Computed values

Task: estimate the r2SCAN meta-GGA result for PdCuZn (space group P21/m).
Answer: ⟨V_Bader⟩(Pd) 16.4 Å³, ⟨V_Bader⟩(Cu) 11.9 Å³ and ⟨V_Bader⟩(Zn) 11.6 Å³

Task: estimate the r2SCAN meta-GGA result for TiFeGa5 (space group P4/mmm).
Answer: ⟨V_Bader⟩(Ti) 11.1 Å³, ⟨V_Bader⟩(Fe) 12.9 Å³ and ⟨V_Bader⟩(Ga) 16.5 Å³

Q: What does r2SCAN meta-GGA give for Bi3BS6 (space group Cmc21)?
A: The ⟨V_Bader⟩(Bi) is 22.3 Å³, the ⟨V_Bader⟩(B) is 4.1 Å³ and the ⟨V_Bader⟩(S) is 27.0 Å³.

Task: estimate the r2SCAN meta-GGA result for ScTa2Ir9 (space group P4/mmm).
Answer: ⟨V_Bader⟩(Sc) 8.7 Å³, ⟨V_Bader⟩(Ta) 11.0 Å³ and ⟨V_Bader⟩(Ir) 16.4 Å³

Task: estimate the r²SCAN+rVV10 result for ThICl3 (space group C2/m).
Answer: ⟨V_Bader⟩(Th) 20.3 Å³, ⟨V_Bader⟩(I) 42.9 Å³ and ⟨V_Bader⟩(Cl) 29.8 Å³

Task: estimate the r²SCAN+U+rVV10 result for MgNiCo5O12 (space group P1).
Answer: ⟨V_Bader⟩(Mg) 4.8 Å³, ⟨V_Bader⟩(Ni) 6.7 Å³, ⟨V_Bader⟩(Co) 6.8 Å³ and ⟨V_Bader⟩(O) 11.6 Å³

Q: What does r2SCAN meta-GGA give for Zr6IrPd5 (space group Immm)?
A: The ⟨V_Bader⟩(Zr) is 14.3 Å³, the ⟨V_Bader⟩(Ir) is 26.0 Å³ and the ⟨V_Bader⟩(Pd) is 22.1 Å³.

Q: What does r2SCAN meta-GGA give for AcPtH2 (space group R-3m)?
A: The ⟨V_Bader⟩(Ac) is 25.0 Å³, the ⟨V_Bader⟩(Pt) is 31.0 Å³ and the ⟨V_Bader⟩(H) is 6.5 Å³.

Q: What does r2SCAN meta-GGA give for Au2Ga3 (space group P-3m1)?
A: The ⟨V_Bader⟩(Au) is 24.0 Å³ and the ⟨V_Bader⟩(Ga) is 15.6 Å³.

Task: estimate the r2SCAN meta-GGA result for Cs3KAu2O (space group Immm).
Answer: ⟨V_Bader⟩(Cs) 39.6 Å³, ⟨V_Bader⟩(K) 22.6 Å³, ⟨V_Bader⟩(Au) 52.8 Å³ and ⟨V_Bader⟩(O) 19.5 Å³

Task: estimate the r2SCAN meta-GGA result for TiTaMoRh (space group F-43m).
Answer: ⟨V_Bader⟩(Ti) 9.6 Å³, ⟨V_Bader⟩(Ta) 14.7 Å³, ⟨V_Bader⟩(Mo) 18.3 Å³ and ⟨V_Bader⟩(Rh) 19.8 Å³

Q: What does r2SCAN meta-GGA give for Ag6InO8(NO3) (space group Fmm2)?
A: The ⟨V_Bader⟩(Ag) is 15.6 Å³, the ⟨V_Bader⟩(In) is 12.2 Å³, the ⟨V_Bader⟩(N) is 5.8 Å³ and the ⟨V_Bader⟩(O) is 11.9 Å³.

Task: estimate the r2SCAN meta-GGA result for V6FeIn (space group Pm-3).
Answer: ⟨V_Bader⟩(V) 12.4 Å³, ⟨V_Bader⟩(Fe) 16.6 Å³ and ⟨V_Bader⟩(In) 20.0 Å³

Q: What does r²SCAN+rVV10 give for Ba2AuPaTe5 (space group Cmc21)?
A: The ⟨V_Bader⟩(Ba) is 28.2 Å³, the ⟨V_Bader⟩(Au) is 26.7 Å³, the ⟨V_Bader⟩(Pa) is 22.2 Å³ and the ⟨V_Bader⟩(Te) is 41.2 Å³.

Q: What does r2SCAN meta-GGA give for Au4Zn2Sn3 (space group C2/m)?
A: The ⟨V_Bader⟩(Au) is 23.0 Å³, the ⟨V_Bader⟩(Zn) is 14.0 Å³ and the ⟨V_Bader⟩(Sn) is 22.8 Å³.

Task: estimate the r2SCAN meta-GGA result for La2Zn5Si3 (space group P-4m2).
Answer: ⟨V_Bader⟩(La) 22.3 Å³, ⟨V_Bader⟩(Zn) 17.2 Å³ and ⟨V_Bader⟩(Si) 19.2 Å³

Q: What does r²SCAN+rVV10 give for OsCl2F3 (space group P-1)?
A: The ⟨V_Bader⟩(Os) is 11.8 Å³, the ⟨V_Bader⟩(Cl) is 27.7 Å³ and the ⟨V_Bader⟩(F) is 14.8 Å³.

Q: What does r²SCAN+U+rVV10 give for K2TlCuBr5 (space group Cmc21)?
A: The ⟨V_Bader⟩(K) is 21.0 Å³, the ⟨V_Bader⟩(Tl) is 26.0 Å³, the ⟨V_Bader⟩(Cu) is 15.6 Å³ and the ⟨V_Bader⟩(Br) is 37.4 Å³.

Q: What does r²SCAN+rVV10 give for HgS (space group Pmn21)?
A: The ⟨V_Bader⟩(Hg) is 22.9 Å³ and the ⟨V_Bader⟩(S) is 24.6 Å³.

Q: What does r²SCAN+U give for CeGdCl3 (space group C2/m)?
A: The ⟨V_Bader⟩(Ce) is 29.0 Å³, the ⟨V_Bader⟩(Gd) is 23.9 Å³ and the ⟨V_Bader⟩(Cl) is 30.1 Å³.

Q: What does r2SCAN meta-GGA give for Ca2Cu2HfS5 (space group C2/m)?
A: The ⟨V_Bader⟩(Ca) is 13.5 Å³, the ⟨V_Bader⟩(Cu) is 12.7 Å³, the ⟨V_Bader⟩(Hf) is 12.2 Å³ and the ⟨V_Bader⟩(S) is 25.7 Å³.

Task: estimate the r²SCAN+rVV10 result for C6H2F4 (space group P21/c).
Answer: ⟨V_Bader⟩(C) 9.2 Å³, ⟨V_Bader⟩(H) 5.4 Å³ and ⟨V_Bader⟩(F) 14.9 Å³

Q: What does r2SCAN meta-GGA give for BaZnF4 (space group I41/a)?
A: The ⟨V_Bader⟩(Ba) is 23.7 Å³, the ⟨V_Bader⟩(Zn) is 10.8 Å³ and the ⟨V_Bader⟩(F) is 16.3 Å³.

Task: estimate the r2SCAN meta-GGA result for La4Pd2O (space group I4/mmm).
Answer: ⟨V_Bader⟩(La) 25.0 Å³, ⟨V_Bader⟩(Pd) 35.2 Å³ and ⟨V_Bader⟩(O) 13.1 Å³